Calculated properties

crystal & space group & system & theory & result \\
\hline
(110)-oriented Cu$_{2}$CoRu surface & P4/mmm & 5.3 Å thick film & GGA-PBEsol & net magnetization 0.50 μB/atom \\
ordered PtS$_{1.5}$Se$_{0.5}$ & P3m1 & neutral vacancy on the Pt sublattice (V$_{Pt}$) (site 2 of 4), cell size N$_{atoms}$ = 36 & optB88-vdW & theoretical gap between the highest occupied and lowest unoccupied levels 0.000 eV \\